Within PBEsol, a kink in the B step (close-packed, with a triangular microfacet) on the (111) surface of Cu (Fm-3m) (unreconstructed, from the vicinal (17 19 9) surface with kinks 11.4 Å apart and terraces 7.3 Å wide, mean over the Cu atoms with 11 neighbours within 3.03 Å) is found to have an atomic shift from the bulk-truncated position perpendicular to the vicinal plane (positive toward the vacuum) of 0.04 angstrom, a mean bond strain with respect to the bulk crystal of -0.2 % and an occupied d-band center relative to the Fermi level of -2.82 eV.
One impact of a neutral 35 eV Ar atom on bare m-HfO2(-111) surface (incident along the normal, aimed at a point 0.1 Å from the highest atom, which is O, on a line that passes 0.10 Å from O at the top and 1.82 Å from Hf 0.9 Å below the top, slab at 0 K) was studied in RPBE on r2SCAN geometries (remark: not checked against measurements; one trajectory, not a mean), where its E(relaxed slab) + E(departed species at rest) − E(initial slab) − E(free projectile) equals 1.19 eV.
Ir (Fm-3m) (in tension along [211], other stresses relaxed) was studied in r²SCAN (remark: past the first instability in r2SCAN), where its transverse strain along [01-1] at 7.5% tensile strain equals -1.4 %, its transverse strain along [01-1] at 10% tensile strain equals -1.8 %, its transverse strain along [01-1] at 12.5% tensile strain equals -2.2 %, its transverse strain along [01-1] at 15% tensile strain equals -2.7 % and its transverse strain along [01-1] at 17.5% tensile strain equals -3.1 %.
Within r2SCAN-D4/SMD//B3LYP-D4 with no outer waters, the aqueous half-reaction [CeO(H2O)6]²⁺ + H2O + H⁺ + e⁻ ⇌ [Ce(OH)(H2O)7]²⁺ (remark: the same calculation in ωB97M-V/SMD missed its lab check; the method's mean absolute error on like measurements is 0.26 V; Ce's f orbital was held fixed, which can move it by several kJ/mol) is found to have an E⁰ vs. standard hydrogen electrode of 0.70 V.
Within r²SCAN, a H–O defect pair (H(i)–O(i)) in ordered Hf0.5Zr0.5O2 (Pc, monoclinic) (polar orthorhombic phase, Hf and Zr in alternate (001) planes, charge +1, on the O site with 2 Zr at 2.04 to 2.16 Å and 1 Hf at 2.13 Å) is found to have a net Bader charge of one oxygen atom located 3.3 Å from the centre of the defect of -1.34 e, a net Bader charge of one oxygen atom located 3.7 Å from the centre of the defect of -1.32 e, a net Bader charge of one oxygen atom located 3.8 Å from the centre of the defect of -1.35 e, a net Bader charge of one zirconium atom located 4.0 Å from the centre of the defect of 2.67 e, a net Bader charge of one oxygen atom located 4.7 Å from the centre of the defect of -1.34 e and a net Bader charge of one oxygen atom located 4.9 Å from the centre of the defect of -1.33 e.
scission of surface-bound CCHCHC into surface-bound CHCHC and a carbon adatom on Ru(10-11) was studied in rev-vdW-DF2 (remark: not checked against measurements), where its ΔE_r (each adsorbed species calculated separately) equals -0.18 eV.
A surface N atom (bonded to H and Si, and to Zr of the adsorbate; donating an H bond to N; level with the adsorbate-free surface's top heavy atom) beside the adsorbed product of the step N-Zr(C5H5)(NMe2)2* + NH3 → N-Zr(C5H5)(NH2)(NMe2)* + HNMe2 (earlier: ZrCp(NMe2)3 binds at N-H and loses NMe2 as HNMe2) on β-Si3N4(0001) (6.0 NH2/nm², 6.0 NH/nm²) (coverage 0.67 per nm²) was studied in HSE06 ΔSCF on r2SCAN+rVV10 geometries (remark: its lab check passed, but had no case like this; the product may have lower forms), where its N 1s core ionization energy (relative to the vacuum level of the surface with no adsorbate, calibrated using one experimental peak) equals 400.30 eV and its N 1s binding energy shift relative to the substrate peak equals -0.14 eV.
An N atom (bonded to 2 H and C, and to Rh of the surface) of intact adsorbed MeNH2 on bare Rh(111) (coverage 1.01 per nm²) was studied in r2SCAN ΔSCF on r2SCAN+rVV10 geometries (remark: not checked against measurements), where its core-level N 1s binding-energy shift (relative to N bonded to 2 H and C in gaseous MeNH2, after adding the adsorbate-free surface's work function) equals -0.06 eV, its initial-state part of the N 1s shift (relative to N bonded to 2 H and C in gaseous MeNH2, after adding the adsorbate-free surface's work function) equals 3.29 eV and its final-state (screening) part of the N 1s shift (relative to N bonded to 2 H and C in gaseous MeNH2, after adding the adsorbate-free surface's work function) equals -3.35 eV.
the gas-phase dissociation SiH(OEt)3 → Si(OEt)3 + H was studied in PBE0-D3(BJ)//ωB97X-D3(BJ) (remark: not checked against measurements), where its BDE at 0 K equals 3.91 eV.
the gas-phase dissociative ionization e⁻ + SiMe(NMe2)2 → Si(NMe2)2⁺ + CH3 + 2 e⁻ was studied in ωB97M-V//ωB97X-D3(BJ) (remark: not checked against measurements), where its thermodynamic threshold (T = 0 K) equals 9.20 eV.
H interstitial in 2:2:1 (In:Ga:Zn) amorphous In-Ga-Zn oxide (168-atom sample no. 3) was studied in HSE06 (relaxed in HSE06) + transition-state theory with r2SCAN prefactors (remark: a learned potential made the glass; the activation energy is too high, to judge by measurements), where its base-10 logarithm of the defect diffusivity in cm²/s at 100 °C in the +1 charge state equals -18.4, its base-10 logarithm of the defect diffusivity in cm²/s at 200 °C in the +1 charge state equals -14.9, its base-10 logarithm of the defect diffusivity in cm²/s at 300 °C in the +1 charge state equals -12.6 and its base-10 logarithm of the defect diffusivity in cm²/s at 400 °C in the +1 charge state equals -11.0.
An O atom (bonded to 2 In and 1 Ga; 3.17 Å from the defect) at an O vacancy (charge 0; the missing O was bonded to 1 In and 2 Ga; nearest metals Ga at 1.4 Å, Ga at 2.0 Å, In at 2.1 Å, Ga at 3.4 Å and Ga at 3.4 Å) in a-InGaO (In:Ga = 1:2) was studied in r²SCAN (remark: not checked against measurements; a learned potential made the glass; with the core hole its sign may differ), where its ΔE_B(O 1s, initial state) with respect to the pristine-film O average equals 0.01 eV and its O 1s binding energy shift in the initial-state approximation, relative to the same atom without the defect equals -0.11 eV.
Within B3LYP-D4/C-PCM, the first transition state in the aqueous cleavage of the Ge-Ge bond of Ge(GeH3)(OH)2-GeH3 (a cluster model of germanium) by two HF (3 further explicit waters, etchant at 1 mol/L, its parts already together, associative path; at this point: Ge-F forms and 2 H transfers) is found to have a length of the Ge–Ge bond to the leaving group of 2.441 angstrom, a magnitude of the imaginary wavenumber of 384 cm-1, a length of the forming Ge–F bond of 2.186 angstrom and an angle of the bond being formed to the leaving-group bond of 84 degrees.
Mg and Hf co-doped wurtzite AlN (8.33% and 8.33% of cation sites, respectively) ((0001) film at +3% biaxial strain, one quasi-random Al40Mg4Hf4N48 cell) was studied in r²SCAN (remark: not checked against measurements), where its a-axis length equals 3.270 angstrom and its c lattice parameter equals 4.882 angstrom.
the gas-phase dissociation SiH2(NEtMe)⁻ → SiH2 + NEtMe⁻ was studied in ωB97M-V//ωB97X-D3(BJ) (remark: not checked against measurements), where its fragmentation energy at 0 K equals 3.44 eV.
Within PBEsol + dilute-defect thermodynamics, an Al monovacancy (V(Al)) in Al3Os2 (I4/mmm, tetragonal) (site of multiplicity 4 and symmetry 4mm) (remark: the same calculation in r2SCAN missed its lab check on diffusion in compounds; uses lower magnetic states in which it wasn't relaxed) is found to have an E_f^eff (300 °C, stoichiometric) of 2.37 eV, an effective formation energy at 300 °C with 0.2 at.% excess Al of 2.91 eV and an effective formation energy at 300 °C with 0.2 at.% excess Os of 1.83 eV.
The etch reaction SrF2(s) + Hacac(g) → SrF(acac)(g) + HF(g) of bulk SrF2 (Fm-3m) was studied in RPBE//r2SCAN+rVV10 (remark: only r2SCAN+rVV10 has a lab check's verdict), where its overall reaction energy per atom removed equals 2.93 eV.
Substitutional Ta (Ta(Si)) in diamond cubic silicon (charge 0, spin 1/2, about D2d symmetry, nucleus: Si with 4 Si at 2.36 Å, 6.66 Å from the atom with the most spin, mean of 8 alike) was studied in PBEsol on HSE06 geometries, where its net unpaired spin inside the atomic Voronoi polyhedron equals 0.001 electrons.
In experiments on Ta5Si3 (I4/mcm), the formation enthalpy is -335.4 kJ/mol, or -0.4345 eV/atom. Within optB88-vdW//rev-vdW-DF2, tetragonal pentatantalum trisilicide is found to have a formation energy of -0.5 eV per atom.
The initial uptake of tricarbonyl(2,3-dimethylbutadiene)ruthenium after the inhibitor butanal (100 Pa; a full layer wherever it stays) on Ru(0001) (bare) against a-Si3N4 terminated by NH2 at 4.3 per nm² and NH at 4.3 per nm² (precursor at 10 Pa) was studied in transition-state theory on r2SCAN+rVV10 (no better than guessing on published processes) (remark: this method missed its lab check on sticking probabilities; first steps on ideal surfaces, not a film's selectivity; one patch of a glass that a learned potential made; the slab has a lower form; this approach missed its lab check on selectivity; uptake on Ru(0001) may be too high), where its log10 uptake rate on Ru(0001) minus log10 uptake rate on Si3N4 at 150 °C equals 1.7, its log10 uptake rate on Ru(0001) minus log10 uptake rate on Si3N4 at 250 °C equals 0.9 and its log10 uptake rate on Ru(0001) minus log10 uptake rate on Si3N4 at 350 °C equals -0.3.
The etch step (*O)2SiF(OH) + HF(g) + NH3(g) → (*O)2SiF2 + H2O(g) + NH3(g) (HF replacing OH, with NH3 as the proton's relay) on α-quartz SiO2(0001) slab at a geminal hydroxyl coverage of 9.7 OH/nm² (1.44 nm² cell) was studied in r2SCAN+rVV10 (remark: this method missed its lab check on barriers; a higher saddle may lie on the way; the saddle covers only a later part of the step; the saddle covers only part of the step; the saddle may be that of another motion), where its backward barrier from a reaction intermediate equals 0.39 eV.
Within r²SCAN, boron nitride (BN) (F-43m, cubic) (in tension along [111], other stresses relaxed) is found to have a stored elastic energy at 1% elongation of 1.8 meV atom⁻¹, a stored elastic energy at 2.5% elongation of 10.7 meV atom⁻¹, a stored elastic energy at 5% elongation of 39.9 meV atom⁻¹, a stored elastic energy at 7.5% elongation of 82.7 meV atom⁻¹, a stored elastic energy at 8.8% elongation of 107.3 meV atom⁻¹ and a stored elastic energy at 9.5% elongation of 123.2 meV atom⁻¹.
An O atom (bonded to 1 In and 2 Ga; 1.80 Å from the defect) at interstitial H (charge +1; as a hydroxyl; nearest metals In at 2.3 Å, Ga at 2.4 Å, In at 2.5 Å, Ga at 2.6 Å and Ga at 2.9 Å) in amorphous InGaZnO4 (a-InGaZnO4) was studied in HSE06 on r2SCAN geometries (remark: such values missed their lab check; a learned potential made the glass), where its ¹⁷O quadrupolar coupling constant C_Q equals 4.93 MHz.
Os substituting for Zr (Os(Zr)) in monoclinic zirconia (P21/c, monoclinic) (net spin 0 μB at charge -2 and 1 μB at charge -3, in a metastable form at charge -2) was studied in r²SCAN (remark: a lower electronic state was found; one charge is never the lowest (negative U); such values missed their lab check), where its spectral width of the emission at T = 0 K (e⁻ capture, initial q = -2) equals 0.48 eV.